Compound  Space group  System  Functional  Remark  Result
gas-phase reaction IrCl → Ir + Cl  -  -  PBE0-D3(BJ)  not checked against measurements; spin-orbit coupling is treated only roughly  BDE at 298 K 339.8 kJ mol⁻¹; reaction entropy ΔS_r (298 K, 1 bar) 102 J/(mol K)
Mo3Si  Pm-3n  free-standing 0.55 nm diameter [100] nanowire, 8 atoms per repeat, as Mo6Si2, 300 K, current along the wire  PBEsol on rescaled r²SCAN geometries  not checked against measurements; very sensitive to the Fermi level  G_ball (ΔE_F = -0.2 eV) 4.05 G₀; G_ball (ΔE_F = -0.1 eV) 2.31 G₀; G_ball (ΔE_F = +0.1 eV) 3.17 G₀; G_ball (ΔE_F = +0.2 eV) 2.34 G₀
amorphous HfO2 with 6.7×10¹⁴ F atoms/cm²  -  reaction Hf* + 4 F* + 4 Hacac(g) → Hf vacancy + Hf(acac)4(g) + 4 HF(g) at a top Hf atom (originally bonded to 5 F and 1 O), simulation cell with a 1.19 nm² cross-section parallel to the surface  rev-vdW-DF2//r²SCAN+rVV10  r2SCAN+rVV10 missed its lab check on which materials etch; one patch of a glass that a learned potential made; the surface is metastable, as it has a lower form  total reaction energy per atom removed 3.76 eV
gas-phase reaction Ir(iPr-amd)3 + H2O → Ir(OH)(iPr-amd)2 + HiPr-amd  -  iPr-amd: N,N'-diisopropylacetamidinato  ωB97M(2)//PBE0-D3(BJ)  not checked against measurements  reaction enthalpy at 298 K 129.4 kJ mol⁻¹
low-density amorphous InGaZnO4 (4.75 g/cm³)  -  O atom (neighbours Ga at 1.81 Å (which has 4 O), Zn at 1.90 Å (4 O), Zn at 1.92 Å (4 O)), no defects, quench #5  r²SCAN ΔSCF  not checked against measurements; a learned potential made the glass  O 1s binding energy relative to the average for oxygen in the defect-free film 0.25 eV
Cu  Fm-3m, #225  step along [011] on the (100) surface, one atomic layer in height, derived from (3 -1 1) without reconstruction, steps separated by terraces of width 3.8 Å  r²SCAN+rVV10 on rescaled PBEsol geometries  rough, as it depends on the slab's thickness; such dipoles came out smaller than the few measured ones  step dipole moment per repeat unit (positive when it reduces the work function) 0.034 D
amorphous In-Zn oxide (In:Zn = 5:1)  -  O atom (bonded to 3 In; 3.70 Å from the defect) at an O vacancy (charge +2; the missing O was bonded to 2 In and 1 Zn; nearest metals In at 1.9 Å, Zn at 2.0 Å, In at 2.2 Å, In at 3.0 Å and In at 3.2 Å)  r2SCAN meta-GGA  such values missed their lab check; a learned potential made the glass; the structure isn't a minimum in HSE06  ¹⁷O quadrupole coupling C_Q (eQV_zz/h) 5.28 MHz; EFG tensor asymmetry 0.46
amorphous SiO2 surface with an OH density of 4.1 nm⁻²  -  reaction O-[C3H9Si]* + Mo(NMe2)4 → O-Mo(NMe2)3* + [C3H9Si]NMe2 (Mo(NMe2)4 = tetrakis(dimethylamido)molybdenum) at a full inhibitor layer of (dimethylamino)trimethylsilane (bound by SiMe3(NMe2) + H* → SiC3H9* + C2H7N; 2.8 per nm²), cell footprint 1.45 nm²  ωB97M-V//r²SCAN+rVV10  not checked against measurements; one patch of a glass that a learned potential made; the slab has a lower form  saddle-point energy relative to the isolated reactants 1.89 eV; activation energy from the adsorbed state 2.52 eV; ΔE_rxn (separated reactants → separated products) 0.02 eV
pair of neutral Sn and Bi atoms in vacuum  -  lowest state found, E(AB) − E(A) − E(B)  scalar-relativistic r²SCAN  not checked against measurements  E_int at R = 0.4 Å 8970.2 eV; E_int at R = 0.45 Å 6306.2 eV; E_int at R = 0.5 Å 4591.8 eV; E_int at R = 0.6 Å 2595.7 eV; E_int at R = 0.7 Å 1513.2 eV; E_int at R = 0.8 Å 917.2 eV
polar o-HfO2 co-doped on the cation sublattice with Ba (6.25%) and Mo (6.25%)  -  σ = 0, Hf28Ba2Mo2O64 SQS (one configuration), monodomain, direction 1 = longest axis, direction 3 = +P defined from the fluorite structure  DFT-LDA  not checked against measurements  elastic stiffness C44 82 GPa; elastic stiffness C55 78 GPa; elastic stiffness C66 113 GPa
adsorbate-free Mo(110)  -  C atom (bonded to 2 O and C, and to Mo of the surface) of intact adsorbed acetic acid, θ = 0.89 nm⁻²  PBEsol ΔSCF on r²SCAN+rVV10 geometries  not checked against measurements  C 1s core-level shift relative to C bonded to 2 O and one C in gas-phase AcOH after adding the work function of the adsorbate-free surface -3.72 eV
the reaction TiI4* → TiI3* + I* on N/Ti-terminated TiN(100)  -  -  r²SCAN+rVV10//rev-vdW-DF2  the same calculation in rev-vdW-DF2 missed its lab check; an adsorbed state has a lower form, perhaps behind a barrier; DFT didn't follow the whole path  forward barrier E_a,fwd, referenced to the adsorbed reactant 0.03 eV
Al3Sc  -  B step (close-packed, with a triangular microfacet) on the (111) surface, L12 structure, unreconstructed, one layer high, from the vicinal (221) surface with terraces 8.3 Å wide, second lowest-energy edge termination in PBEsol at midway chemical potentials, whose least coordinated atom is Al with 7 neighbours, with 0.33 fewer Sc atoms per period than the crystal and its terraces would have, for the Sc atom with 9 neighbours within 3.46 Å  DFT (PBEsol)  -  displacement u_⊥ from the bulk lattice site (normal to the vicinal plane, positive outwards) -0.05 Å; average relative bond-length change Δd/d_bulk -1.0 %; occupied d-band center relative to the Fermi level -1.44 eV
Fe (single atom) / free-standing pristine 1L 1H-MoTe2  -  adsorbed state, 63-atom supercell of the sheet  r²SCAN+rVV10  -  highest occupied molecular orbital (HOMO) energy with respect to the vacuum on the atom's side of the sheet -4.14 eV; LUMO level, with the atom-side vacuum level as zero -3.82 eV
bare W(110)  -  reaction AlCl3 → AlCl2* + Cl* at a full inhibitor layer of aniline (bound by aniline → C6H6N* + ½ H2; 2.0 per nm²), less one molecule per cell,, 1.48 nm² cell, gas at 10 Pa  transition-state theory on rev-vdW-DF2//r²SCAN+rVV10  not checked against measurements; with estimated vibrations  base-10 logarithm of the unimolecular rate constant from the adsorbed state in s⁻¹ at 250 °C 12.6
pair of neutral Ca and Tc atoms in vacuum  -  lowest-energy state found, zero impact parameter, as a function of c.m. collision energy  scalar-relativistic ωB97M-V  not checked against measurements  distance of closest approach at 1 eV 1.922 Å; distance of closest approach at 3 eV 1.740 Å; distance of closest approach at 10 eV 1.510 Å; distance of closest approach at 30 eV 1.292 Å; distance of closest approach at 100 eV 1.028 Å; distance of closest approach at 300 eV 0.805 Å
dipolar dissociation (DD) channel e⁻ + Zr(O)H → H⁻ + [ZrO]⁺ + e⁻ (gas phase)  -  -  B2GP-PLYP-D3(BJ)//ωB97X-D3(BJ)  not checked against measurements  thermodynamic threshold (T = 0 K) 8.95 eV
bare Al(111)  -  Cl atom (bonded to Si, and to Al of the surface; one of 2 alike) of intact adsorbed SiH2Cl2, coverage 0.91 per nm²  RPBE ΔSCF on r²SCAN+rVV10 geometries  its lab check passed, but had no case like this; partly dissociated, with a bond stretched by over 18%; at best metastable, as a reacted form is lower  Cl 2p3/2 BE (vs. E_F, one-point calibration to experiment) 198.85 eV
yttrium-doped tetragonal ZrO2 (P42/nmc), 6.25% of cation sites, with O vacancies on 1.56% (compensating) plus 1.56% (uncompensated) of O sites  -  σ = 0, single SQS configuration, Zr30Y2O62  HSE06 on r²SCAN+rVV10 geometries  not checked against measurements  HOMO energy relative to the polar Pca2_1 phase, anion-aligned 0.54 eV; ΔE_CBM vs polar Pca21 phase (anion alignment) 0.45 eV
the reaction ZnCl2* → ZnCl* + Cl* on Rh(111) precovered with 11.9 Zn per nm²  -  1.01 nm² cell  harmonic transition-state theory on r²SCAN+rVV10//rev-vdW-DF2  the same calculation in rev-vdW-DF2 missed its lab check on clean surfaces' barriers; the surface itself rearranges; an adsorbed state may be short-lived; the slab's lower magnetic state isn't used  log10(k_f/s⁻¹) at 200 °C 11.8; log10(k_f/s⁻¹) at 300 °C 12.1; log10(k_f/s⁻¹) at 400 °C 12.2
the aqueous conversion of [MoO3(C2H3O2)(C2H4O2)]⁻ (distorted octahedral, singlet, ligand bound by 3 carboxyl O, protonated at carboxyl O) to [MoO2(C2H3O2)2(OH)(H2O)]⁻ (octahedral, singlet, ligand bound by 2 carboxyl O)  -  balanced by liquid water; ligand, in any protonation state: acetate  LC-ωPBE-D3(BJ)/SMD//B3LYP-D4 with no outer waters  not checked against measurements  ΔG° at 25 °C 12.0 kJ mol⁻¹
transition state for diffusion of N into the Si-terminated tetragonal MoSi2(112) surface  -  the most weakly bound atom of an adsorbed layer of 4.8 N atoms/nm² (4 per cell), with the others left on the surface, between its most stable site up to 2.15 Å deep and that 2.15 to 4.3 Å deep  rev-vdW-DF2  -  largest shift in a host atom's position caused by all nitrogen atoms in the cell 0.42 Å; N-induced host strain energy (supercell total for all N atoms) 1.77 eV
O vacancy near the interface of Hf0.5Zr0.5O2/SiO2 on Si(001)  -  0.9 Å into the amorphous SiO2 from interface 2, the first interface of SiO2 with Hf0.5Zr0.5O2, total charge +1, reaction: H in the O vacancy → the vacancy + H on a nearby anion  HSE06 hybrid DFT  one path at one site in one model; not checked against measurements  forward barrier height 2.88 eV; reverse barrier 0.74 eV; reaction energy ΔE_r (E_FS − E_IS) 2.14 eV
gaseous RuMeCl3⁺  -  doublet, cation of: trichloro(methyl)ruthenium  PBE0-D3(BJ)//ωB97X-D3(BJ)  -  relative electronic energy of the quartet state (doublet = 0) 0.06 eV
the reaction Al(C2H5)Cl* → Al(C2H5)* + Cl* on Al-terminated Al3Ti(110)  -  -  optB88-vdW//rev-vdW-DF2  the same calculation in rev-vdW-DF2 missed its lab check; the top lies below the separated reactants or products  forward barrier E_a,fwd, referenced to the adsorbed reactant 0.23 eV
bare W(110) versus amorphous SiO2 with 4.1 OH per nm²  -  initial uptake of HfCl4 after the inhibitor thiophene (100 Pa; a layer with a one-molecule gap in each cell wherever it stays), precursor at 10 Pa  transition-state theory on optB88-vdW//r²SCAN+rVV10 (no better than guessing on published processes)  r2SCAN+rVV10 missed its lab check on sticking probabilities; first steps on ideal surfaces, not a film's selectivity; one patch of a glass that a learned potential made; the limits are for a further step that takes 1 s or no time; the slab has a lower form; this approach missed its lab check on selectivity; uptake on W(110) may be too high  lower bound on the base-10 logarithm of the uptake rate on W(110) relative to SiO2 at 350 °C -3.6; upper end of the range of log10(rate on W(110) / rate on SiO2) for uptake at 350 °C 0.1
Zr-Pt-Al compound ZrPtAl  P-62m, #189  crystal structure from r2SCAN  r²SCAN + spin-orbit coupling  -  ⟨v_F⟩ 3.20 ×10⁵ m/s
gas-phase bond fission of C2HF3 yielding C2F3 + H  -  parent molecule: trifluoroethylene  PBE0-D3(BJ)//ωB97X-D3(BJ)  not checked against measurements  dissociation energy at 0 K 4.85 eV
hexagonal Laves phase LuOs2  -  crystal structure from r2SCAN  DFT (PBEsol)  -  ρ₀λ product along a (constant mean free path approximation) 15.2 ×10⁻¹⁶ Ω m²; ρλ along the c axis at constant λ 6.30 ×10⁻¹⁶ Ω m²; ρ×λ figure of merit (constant mean free path, from the isotropic average of the conductivity tensor) 10.3 ×10⁻¹⁶ Ω m²
gas-phase ion-pair formation e⁻ + WCl5(SMe) → WCl4(SMe)⁺ + Cl⁻ + e⁻  -  -  B2GP-PLYP-D3(BJ)//ωB97X-D3(BJ)  not checked against measurements  thermodynamic threshold (T = 0 K) 6.60 eV
reaction RuH* + H* → Ru* + H2* on Ru/Si-terminated CsCl-type RuSi(110)  -  -  r²SCAN+rVV10//rev-vdW-DF2  this method puts whole depositions too far uphill  ΔE_r (each adsorbed species calculated separately) 0.15 eV
acid hydrolysis of the Ga–As bond in the GaAs cluster model Ga(OH)2(H2O)-AsH2 by aqueous H3O⁺  -  1 further explicit water, etchant at 1 mol/L, hydrolysis  B3LYP-D4/C-PCM  this method missed its lab check; the metal has fewer neighbors than in many solids, so may react far more easily than its film; the metal may hold too few waters; with so few waters the separated reactants lie too high, so the etchant seems too reactive; ωB97M-V's barriers on metals are below measured ones  ΔG at 25 °C from the lower to the upper of the two points defining the ωB97M-V barrier 68.3 kJ mol⁻¹